DFT results

AM05 run on rock-salt BN finished: theoretical band gap = 1.36 eV; vs lab value: BN (hexagonal, P63/mmc): band gap = 5.95 eV (single crystal, direct, estimated from experiment)
HSE06 hybrid DFT run on PbSn4S5 in I4/mmm (remark: doubtful: the gap is so narrow that the bands may be crossed or inverted) finished: theoretical band gap = 0.13 eV
GFN1-xTB (tight binding) run on zinc-blende SiC, +1.2% shear strain between [001] and [110] finished: theoretical band gap = 1.89 eV; vs lab value: unstrained SiC (3C, F-43m): band gap = 2.2 eV (bulk)
HSE06@PBE run on Y2GeSnO7 in Cm, -0.75% biaxial strain in the (010) plane finished: theoretical band gap = 5.06 eV
GW (G₀W₀@PBE) run on rock-salt CsF finished: theoretical band gap = 8.32 eV; vs lab value: band gap = 10.0 eV
HSE06@PBE run on Cs4Br3Cl in Im-3m finished: theoretical band gap = 5.88 eV
rev-vdW-DF2 run on Ag2NiAl in P3m1, at 2.5 GPa finished: theoretical band gap = 0.00 eV
PBE0@PBE run on K2Hg3Pb2S8 in C2 finished: theoretical band gap = 2.26 eV